Simulation summary

r²SCAN run on tetragonal ordered Ba0.5Ca0.5H2 (P4/nmm) finished: B_0 = 36 GPa
r2SCAN+rVV10 run on tetragonal ordered Mg0.5Zn0.5SnAs2 (I-4) finished: B_0 = 60 GPa
r2SCAN+rVV10 run on orthorhombic Sc4TaN5 (Immm) finished: B_0 = 246 GPa
r2SCAN+rVV10 run on monoclinic SbO2F (C2/c) finished: B_0 = 77 GPa
r²SCAN run on monoclinic Rh2Hf3O9 (C2/c) finished: B_0 = 200 GPa
r²SCAN run on monoclinic Li17MnHfTa17O36 (Cm) finished: B_0 = 177 GPa
r2SCAN+rVV10 run on tetragonal Ta7InTe2 (P4/mmm) finished: B_0 = 86 GPa
r2SCAN+U run on Ni23OsO24 (P-3m1) finished: B_0 = 214 GPa
r²SCAN run on Au2Zn (P-3m1) finished: B_0 = 133 GPa
r²SCAN run on Ti2GeSi3 (Pmmn) finished: B_0 = 129 GPa
r²SCAN run on cubic Mg3Ni2Al (Fd-3m) finished: B_0 = 85 GPa
r2SCAN+rVV10 run on tetragonal ordered MgGe0.5Si0.5P2 (I-4) finished: B_0 = 76 GPa
r²SCAN run on trigonal Pt2Ge (P-3) finished: B_0 = 191 GPa
r²SCAN run on YGe (Cmcm) finished: B_0 = 82 GPa
r²SCAN run on antifluorite Li2S finished: B_0 = 42 GPa [observed: bulk modulus = 52 GPa]
r²SCAN run on monoclinic Zn23PdO24 (C2/m) finished: B_0 = 182 GPa